Calculated properties

| crystal | symmetry | method | remark | energy of mixing from WPt2Cu and MoPt2Cu in the P4/mmm structure [meV/atom] |
|---|---|---|---|---|
| orthorhombic Cu3MoPt6W2 | Cmmm, No. 65 | HSE06 | doubtful: it includes the strain energy of another functional's geometry | -2.007 |